{"compound": "cubic Lu2O3", "system": "temperature: 295", "method": "r2SCAN", "highest principal lattice thermal conductivity (LTC) at 295 K from an r2SCAN phonon BTE calculation [W m⁻¹ K⁻¹]": 14.09, "κ_L (avg., isotopically pure, 295 K, r2SCAN-BTE) [W m⁻¹ K⁻¹]": 14.15, "four-phonon scattering fraction for heat-carrying modes at 295 K from the Boltzmann transport equation with r2SCAN [%]": 2.3, "thermal-conductivity-weighted median phonon mean free path at 295 K from r2SCAN BTE calculations [nm]": 162.3, "κ_L along a at 295 K (BTE, r2SCAN) [W m⁻¹ K⁻¹]": 14.09, "lattice thermal conductivity along the b axis at 295 K (BTE, r2SCAN) [W m⁻¹ K⁻¹]": 14.09}